DFT results

- intermetallic La3AgZn3 [Imm2, #44]: r2SCAN meta-GGA plasma frequency 3.08 eV, rms Fermi velocity 3.24 ×10⁵ m/s, resistivity times mean free path 18.0 ×10⁻¹⁶ Ω m², lowest plasma frequency 2.45 eV, highest plasma frequency 3.45 eV, resistivity times mean free path along best axis 13.7 ×10⁻¹⁶ Ω m²
- C9H10N4O2S [P-1]: r2SCAN+rVV10 hole mass (at 11° from [1−11]) 2.2 m_e, hole mass (at 24° from a) 2.7 m_e, hole mass (at 7° from [1−1−1]) 26 m_e
- magnesium tin phosphide (MgSnP2) [I-42d, #122]: GW (G0W0@r2SCAN) calculated band gap 2.29 eV
- intermetallic CuAu6Zn5 [Cmmm, #65]: r2SCAN meta-GGA bulk modulus 139 GPa